Calculations on AuLa2OP2 (C2/m) with DFT-r2SCAN yield a formation energy of -2.0 eV atom⁻¹.
Calculations on NaY(BH4)4 (Cmcm) with DFT-r2SCAN yield an E_hull of 15 meV atom⁻¹, a cohesive energy of 3.39 eV atom⁻¹ and a calculated density of 1.23 g/cm³.